PdPtTe2 (C2/m)
functional: PBE+D3(BJ)
mean atomic volume: 22.2 A^3/atom

tetragonal Mo5Si3
functional: r²SCAN
N(E) within ~0.4 eV of EF: 0.577 states/eV per atom

CoNiCuAl (I-4m2)
functional: PBEsol
net spin moment: 0.22 μ_B/atom

lonsdaleite (C) (P6_3/mmc), +2% biaxial strain in the (0001) plane
functional: SCC-DFTB (tight binding)
electron effective mass: 0.52 m_e
expt.: unstrained C (diamond, Fd-3m): electron mass = 0.386 m_e (single crystal, conductivity, time-resolved cyclotron resonance)